First-principles data

crystal & symmetry & system & theory & remark & result & measured \\
\hline
PbRh$_2$S$_6$ & P$\bar{3}$1m, No. 162 & - & LDA & - & calculated band gap E$_g$ 0.00 eV & - \\
Ga$_5$Al$_3$NSb$_7$ & Pmm2, No. 25 & - & HSE06 & - & calculated band gap E$_g$ 0.00 eV & - \\
ordered Mo$_{0.5}$W$_{0.5}$O$_3$ & P4mm, No. 99 & -2% biaxial strain in the (001) plane & PBEsol & without LO-TO splitting & highest optical phonon frequency at Γ 1071 cm^-1 & - \\
Sc$_2$LiAgS$_4$ & Ima2, No. 46 & - & MACE-MPA-0+D3(BJ) (machine-learned potential) & - & average volume per atom 18.1 Å3/atom & - \\
ordered Ba$_{0.5}$Sr$_{0.5}$O & P4/mmm, No. 123 & - & MACE-MPA-0 (machine-learned potential) & - & modulus of rigidity (Hill average) 43.14 GPa; polycrystalline Young's modulus (Hill) 108.2 GPa; stiffness matrix element C11 128.8 GPa; stiffness matrix element C12 47.84 GPa; stiffness matrix element C13 42.04 GPa; stiffness matrix element C33 137.2 GPa & - \\
Ti$_3$GaC & Pm$\bar{3}$m, No. 221 & -3% biaxial strain in the (001) plane & vdW-DF & - & calculated band gap E$_g$ 0.00 eV & - \\
ScSb$_3$Se$_4$TeS & Pm, No. 6 & at 4.5 GPa & r²SCAN0 & - & calculated band gap E$_g$ 1.01 eV & - \\
Hf$_5$ZrS$_3$ & R3, No. 146 & - & rVV10 & - & average volume per atom 20.0 Å3/atom & - \\
Mn$_3$Pt$_2$Pd$_5$ & P4/mmm, No. 123 & - & PET-OMat-S (machine-learned potential) & - & average volume per atom 15.1 Å3/atom & - \\
La$_2$CoSiGe & Cm, No. 8 & -2.4% uniaxial strain along [100] & r2SCAN & - & average volume per atom 22.6 Å3/atom & - \\
UCu$_2$Si$_2$ & P4/nmm, No. 129 & - & PET-OMat-S (machine-learned potential) & - & lowest optical phonon frequency at Γ (imaginary shown as negative) 47.26 cm^-1 & - \\
TiO$_2$ & P4$_1$2$_1$2, No. 92 & - & PBEsol & - & ε(0) 7.1 & TiO2 (phase not stated): static permittivity = 104 (ceramic, at 3 GHz) \\
FeCoNi$_2$B$_4$ & Pm, No. 6 & -3% uniaxial strain along [100] & r2SCAN & - & average volume per atom 7.7 Å3/atom & - \\
TaRuCoGa & P4/nmm, No. 129 & - & PBEsol & - & mass density 12.64 g cm⁻³; avg. NN distance r$_{NN}$ 2.575 Å & - \\
epsilon carbide (Fe$_3$C) & - & -2.25% biaxial strain in the (0001) plane & PBEsol & - & near-Fermi-level density of states (DOS, window half-width ≈ 0.2 eV) 0.844 states/eV per atom; spin polarisation near the Fermi level -31.75 %; max. atomic spin moment m$_s$ 1.762 μ_B; MCA energy (positive for easy-axis anisotropy) 0.047 meV atom⁻¹; magnetocrystalline anisotropy constant K (K > 0 for an easy axis) 0.805 MJ/m³; orbital magnetic moment of the most magnetic element 0.041 μ_B & unstrained Fe3C (Pnma): magnetic anisotropy constant = 0.45 MJ/m³ (298 K) \\
VAu & P4/mmm & - & LDA & not the ground state; doubtful & average volume per atom 14.5 Å3/atom & - \\
Ti2PtCuAl2 & P-6m2 & -1.6% uniaxial strain along [1-100] & EAM (force field) & - & elastic strain energy 0.912 meV atom⁻¹; uniaxial normal stress (compression negative) -1.185 GPa & - \\
K$_4$NiP$_2$ & R$\bar{3}$m, No. 166 & on the lattice of K4PtP2 & PBEsol & - & magnetic moment per atom 0.28 Bohr magnetons per atom & - \\
NaGaS2 & I-42d & - & PBEsol & - & lowest optical phonon frequency at Γ (imaginary shown as negative) 87.51 cm^-1 & - \\
VMoNi8 & Pmmm & - & SG4 & - & near-Fermi-level density of states (DOS, window half-width ≈ 0.2 eV) 1.470 states/eV per atom & - \\
SrO$_2$ & I4/mmm, No. 139 & at 12 GPa & HSE06+BSE & - & binding energy of the first direct exciton 1.218 eV; n$_{BSE}$(589 nm) 1.905 & - \\
Co$_2$Ag$_3$Al$_3$ & P4/mmm, No. 123 & at 5 GPa & HSE06 & - & calculated band gap E$_g$ 0.00 eV & - \\
Ca$_3$Zn$_3$Cd & Imm2, No. 44 & - & r2SCAN & - & E$_{form}$ -0.26 eV/atom & - \\
SrPd$_2$AsP$_3$ & Imm2, No. 44 & +0.8% biaxial strain in the (010) plane & PET-OMat-S (machine-learned potential) & - & average volume per atom 20.9 Å3/atom & - \\